amorphous Nb2O5, reaction Nb-O + NH3 → Nb-NH2 + H-O of one molecule with one Nb-O bond, at one 2.01 Å bond picked as typical, with the attacked Nb bonded to 5 O, and the leaving O to 3 Nb at angles of 105° and 124° to the bond, in the product by r2SCAN+rVV10 (remark: a learned potential made the glass; other bonds change too) -> net Bader charge of the niobium atom under attack 2.78 e, Bader charge q(O) of the leaving atom -1.25 e, Bader effective charge of the N atom originating from the molecule -1.30 e, Bader effective charge of the H atom that undergoes transfer 0.63 e